| Compound | Case | Functional | Remark | Result |
|---|---|---|---|---|
| α-cristobalite SiO₂(101) surface with a single-silanol density of 4.9 nm⁻² | reaction O-SiH3* + NH3 → O-SiH2(NH2)* + H2 (co-reactant's ligand exchange; following O-H* + SiH3(NiPr2) → O-SiH3* + HNiPr2; the grafted Si is bonded to one O of the surface), A = 1.63 nm² per surface cell | transition-state theory on rev-vdW-DF2//r²SCAN+rVV10 | r2SCAN+rVV10 missed its lab check on barriers; a higher saddle may lie on the way | common logarithm of the rate constant in s⁻¹ for the adsorbed reactant to cross the barrier at 300 °C 0.2; common logarithm of the rate constant in s⁻¹ for the adsorbed reactant to cross the barrier at 400 °C 1.6 |
| Si(111) whose top-layer Si atoms each carry one F | etch step (*Si)2SiF2 → the surface without it + SiF2(g) (SiF2 leaving; once the site has reacted with 1 F2), surface area of 1.15 nm² per cell | transition-state theory on rev-vdW-DF2//r²SCAN+rVV10 | r2SCAN+rVV10 missed its lab check on barriers; a lower path may exist; an adsorbed atom starts beneath the surface; the products lie above the transition state | log10 of the first-order rate constant k (s⁻¹) for crossing the barrier at 25 °C -18.8; log10 of the first-order rate constant k (s⁻¹) for crossing the barrier at 250 °C -4.1; log10 of the first-order rate constant k (s⁻¹) for crossing the barrier at 600 °C 3.8 |
| clean Si(001) 2×1 surface terminated by two atomic layers of Ge | reaction PH3(g) → PH2* + H* (dissociative adsorption) at the two atoms of one dimer (bare Ge and bare Ge), A = 2.36 nm² per surface cell | transition-state theory on rev-vdW-DF2//r²SCAN+rVV10 | r2SCAN+rVV10 missed its lab check on barriers | common logarithm of the rate constant in s⁻¹ for the adsorbed reactant to cross the barrier at 800 °C 8.2; common logarithm of the rate constant in s⁻¹ for the adsorbed reactant to cross the barrier at 1000 °C 8.8 |
| otherwise clean Ge(001)-2×1, strained by +1.5% in its plane | reaction Cl* + H* → HCl(g) (recombinative desorption) at the two atoms of one dimer (Ge-Cl and Ge-H), 2.64 nm² cell | transition-state theory on r²SCAN+rVV10 | this method missed its lab check on barriers; the products lie above the transition state | base-10 logarithm of the barrier-crossing rate constant in s⁻¹ at 300 °C -0.9; base-10 logarithm of the barrier-crossing rate constant in s⁻¹ at 400 °C 1.2; base-10 logarithm of the barrier-crossing rate constant in s⁻¹ at 500 °C 2.7 |